Simulation summary

- Rb$_{2}$Zn$_{2}$AsP (P-6m2), 1/1 superlattice: DFT-PBEsol m$_{e}$* 0.07 m_0
- TlRbLi$_{2}$TeSe (Pmm2), 3/3 superlattice: r2SCAN-L m$_{e}$* 0.49 m_0